Calculated properties

VNi20Al2B6 in F-43m by DFT-r2SCAN -> density 8.00 g/cm³, cohesive energy 5.26 eV/atom, states at Fermi level 0.542 per eV per atom
AgAuSc2O4 in Pmmn by DFT-r2SCAN -> density 6.91 g/cm³, energy above competing phases 2 meV/atom, cohesive energy 5.69 eV/atom
KHf2N3 in I4/mmm by DFT-r2SCAN -> density 7.93 g/cm³, energy above competing phases 15 meV/atom, cohesive energy 6.29 eV/atom
Sc2ReSi2 in Immm by DFT-r2SCAN -> density 6.46 g/cm³, energy above competing phases 44 meV/atom, cohesive energy 5.71 eV/atom, states at Fermi level 0.61 per eV per atom
K2TlIn9Ga6O24 in P-3m1 by DFT-r2SCAN -> density 6.73 g/cm³, energy above competing phases 44 meV/atom, cohesive energy 4.49 eV/atom
Hf2Ta2Cu2Ge2Si4SeS in P4mm by DFT-r2SCAN -> density 9.14 g/cm³, energy above competing phases 51 meV/atom, cohesive energy 5.53 eV/atom, states at Fermi level 0.16 per eV per atom
AgAlTe2 in P-4m2 by r2SCAN+rVV10 -> density 5.36 g/cm³, cohesive energy 3.35 eV/atom
C49 TiSi2 in Cmcm by DFT-PBEsol -> density 4.14 g/cm³, states at Fermi level 0.26 per eV per atom [measured: density 3.9 g/cm³ (C49)]
Mg3Ni3Al2 in P4/mmm by DFT-r2SCAN -> density 4.27 g/cm³, energy above competing phases 33 meV/atom, cohesive energy 3.66 eV/atom, states at Fermi level 0.39 per eV per atom
Pd2CuAs6 in Pca2_1 by DFT-r2SCAN -> density 7.43 g/cm³, energy above competing phases 40 meV/atom, cohesive energy 3.45 eV/atom, states at Fermi level 0.25 per eV per atom
W16Mo15Ga in Immm by DFT-r2SCAN -> density 14.67 g/cm³, energy above competing phases 37 meV/atom, cohesive energy 6.70 eV/atom, states at Fermi level 0.38 per eV per atom
RbZr2SeS3 in Cmcm by r2SCAN+rVV10 -> density 3.76 g/cm³, energy above competing phases 76 meV/atom, cohesive energy 5.24 eV/atom, states at Fermi level 0.23 per eV per atom
Ta3Ag2Au2 in I4/mmm by DFT-r2SCAN -> density 15.63 g/cm³, cohesive energy 5.28 eV/atom, states at Fermi level 0.493 per eV per atom
Bi4O7 in P-1 by DFT-r2SCAN -> density 9.15 g/cm³, energy above competing phases -13 meV/atom, cohesive energy 3.83 eV/atom
BaLa3W3ReN12 in R3 by DFT-r2SCAN -> density 9.16 g/cm³, energy above competing phases 53 meV/atom
Rb9ScRh8Sn12O42 in P-1 by DFT-r2SCAN -> density 5.15 g/cm³, energy above competing phases 18 meV/atom, cohesive energy 4.64 eV/atom